First-principles data

| compound | case | functional | remark | result |
|---|---|---|---|---|
| a-InGaZnO₄ cooled at a rate of 3 × 10¹² K/s | Ga atom (with a share of the trapped electrons; neighbours O at 1.87, 1.87 and 1.92 Å; nearest metal In at 2.61 Å; 1.47 Å from the defect) at an O vacancy (charge 0; the missing O was bonded to 1 In, 1 Ga and 1 Zn; nearest metals Ga at 1.5 Å, Zn at 1.8 Å, In at 1.8 Å, In at 3.4 Å and Zn at 3.4 Å) | LAK ΔSCF on r²SCAN geometries | not checked against measurements; a learned potential made the glass | Ga 2p XPS binding energy shift vs. the mean over Ga atoms in the defect-free film -0.23 eV |
| amorphous SiO2 with 4.1 OH per nm² | bis(ethylcyclopentadienyl)ruthenium adsorbed on a full inhibitor layer of tris(dimethylamino)(methyl)silane (bound by SiMe(NMe2)3 + H* → SiC5H15N2* + C2H7N; 1.4 per nm²), 1.45 nm² cell | transition-state theory on HSE06-D3(BJ)//r²SCAN+rVV10 | not checked against measurements; one patch of a glass that a learned potential made; the slab has a lower form; with estimated vibrations | Arrhenius E_des for intact molecular desorption at 250 °C 0.85 eV; log10(k_des/s⁻¹) for molecular desorption at 150 °C 8.1; log10(k_des/s⁻¹) for molecular desorption at 250 °C 10.1; log10(k_des/s⁻¹) for molecular desorption at 350 °C 11.4 |